First-principles data

compound  space group  system  functional  formation energy [eV per atom]
FeNb2O7  P-1  -  r2SCAN+U+rVV10  -2.4
In3Bi  R-3  no spin  r2SCAN+rVV10  0.0
O6Re2Ru  #60  -  r2SCAN  -1.5
ZnPtO2  P-6m2  -  r2SCAN  -0.8
Ag2BiGeO5  #2  -  r2SCAN+rVV10  -1.0
AgIn2AsS2  I-4m2  -  r2SCAN+rVV10  -0.5
GaNbO3  #8  -  r2SCAN  -2.4
Al3Au2Si5  #13  -  r2SCAN  -0.2